crystal & symmetry & case & functional & remark & b(⁹¹Zr) (axial hf coupling, A∥ = a + 2b) [MHz] \\
\hline
monoclinic ZrO$_2$ & - & F–Sr complex (F$_{\mathrm{O}}$–Sr$_{\mathrm{Zr}}$), charge 0, spin 1/2, on the O site with 3 Zr at a mean 2.09 Å, about C1 symmetry, nucleus: Zr with 7 O at 2.05 to 2.25 Å, 3.12 Å from the atom with the most spin & DD-PBE0 on HSE06 geometries & this charge is never the stable one; the isotropic part lacks core polarization & 0.15 \\
HfZrO4 & Pc & Sc on Hf's site next to interstitial H, polar orthorhombic phase, Hf and Zr in alternate (001) planes, charge +1, spin 1/2, about C1 symmetry, nucleus: Zr with 7 O at 2.02 to 2.28 Å, 2.28 Å from the atom with the most spin & PBEsol on HSE06 geometries & the isotropic part lacks core polarization & 0.38 \\